Computed values

1. InYO3 (P3m1): PBEsol CBM effective mass 0.30 mₑ
2. orthorhombic CdSc2S4 (Aem2): PBE (remark: doubtful) CBM effective mass 1.36 mₑ
3. tetragonal Li2ZnSnSe4 (I-4), +2% biaxial strain in the (001) plane, other dimensions held: optB88-vdW CBM effective mass 0.25 mₑ
4. GaInO3 (R32): PBEsol CBM effective mass 0.18 mₑ
5. zinc-blende AlP (F-43m): PBE+SOC CBM effective mass 0.33 mₑ
6. trigonal Al4TeSeS2 (P3m1): PBE+D3(BJ) (remark: doubtful: the gap is so narrow that the bands may be inverted) CBM effective mass 0.48 mₑ
7. monoclinic CdZnTe2 (Cm), +1.5% biaxial strain in the (001) plane: GLLB-SC CBM effective mass 0.09 mₑ
8. rhombohedral ZnCdGaAl3O8 (R3m), +1.5% biaxial strain in the (0001) plane: PBEsol CBM effective mass 0.29 mₑ
9. ScAlO3 (R32): PBEsol CBM effective mass 1.80 mₑ
10. tetragonal CdSc2Te4 (I-4), -4.5% uniaxial strain along [001], other dimensions held: r2SCAN CBM effective mass 0.89 mₑ
11. KCuZrS3 (Cmcm), -1% biaxial strain in the (100) plane: LDA (remark: doubtful) CBM effective mass 0.56 mₑ
12. cubic VFeP (F-43m): AM05 (remark: doubtful: the gap is so narrow that the bands may be inverted) CBM effective mass 0.40 mₑ